First-principles data

| Crystal | System | Functional | Remark | Log10 of the reaction probability per collision from the gas (300 °C, if the layer doesn't block it) |
|---|---|---|---|---|
| reaction Ru(EtCp)(dmpd)* → Ru(dmpd)* + (EtCp)* on Ru(0001) precovered with 1.3 (EtCp) per nm² | 1.59 nm² cell, dmpd: 2,4-dimethylpentadienyl | harmonic transition-state theory on RPBE//rev-vdW-DF2 | any barrier to entering the layer is left out; DFT didn't follow the whole path; the saddle is mainly another motion than the bond's breaking; may be too fast, as any rise to the separated fragments isn't counted | -26.4 |
| dissociation of adsorbed CH3OH into adsorbed CH3O and H on F-precovered Ir(111) (13.6 F atoms per nm²) | slab area 1.03 × 10⁻¹⁴ cm² per cell | harmonic transition-state theory on optB88-vdW//rev-vdW-DF2 | the same calculation in rev-vdW-DF2 missed its lab check on clean surfaces' barriers; any barrier to entering the layer is left out | -0.3 |
| reaction Mo((CH3)3CN)2(N(CH3)2)2* → Mo((CH3)3CN)(N(CH3)2)2* + (CH3)3CN* on Mo(110) precovered with 1.1 (CH3)3CN per nm² | slab area 1.75 × 10⁻¹⁴ cm² per cell | harmonic transition-state theory on optB88-vdW//rev-vdW-DF2 | the same calculation in rev-vdW-DF2 missed its lab check on clean surfaces' barriers; only an estimate, as no saddle converged; may be too fast, as any rise to the separated fragments isn't counted | 0.0 |
| reaction HCOOH* → CHOH* + O* on Rh(211) precovered with 1.7 hfac per nm² | 1.78 nm² cell, hfac: hexafluoroacetylacetonate | harmonic transition-state theory on optB88-vdW//rev-vdW-DF2 | the same calculation in rev-vdW-DF2 missed its lab check on clean surfaces' barriers; the search may have missed a lower arrangement of the layer; any barrier to entering the layer is left out | -4.1 |